With HSE, we obtain for HgBeTe₂ [I4̄2d, No. 122] a calculated least direct gap of 1.91 eV and a calculated band gap with spin-orbit coupling of 1.59 eV.
With r2SCAN+rVV10, we obtain for CsBiO₂ [C2/c, No. 15] a shear modulus of 14 GPa and a Young's modulus of 35 GPa.
Calculations on CuMn₂F₉ [P3̄m1, No. 164] with r2SCAN+U yield a magnetic moment of 0.5 μB per atom.
With DD-r2SCANH with spin-orbit coupling, we obtain for Mg₆Ge₂Si [Immm, No. 71] a calculated band gap of 0.6 eV.